crystal & symmetry & theory & onset of direct absorption at 1 per μm [eV] & calculated onset above band gap [eV] & onset of direct absorption at 10 per μm [eV] & direct absorption at 589 nm [per μm] & efficiency of an ideal solar cell 0.5 μm thick by direct absorption [%] \\
\hline
C$_{13}$H$_{10}$N$_2$O$_6$ & P$\bar{1}$ & r2SCAN+rVV10 shifted to the HSE06 gap & 3.42 & 0.23 & 3.53 & 0.00 & 1.7 \\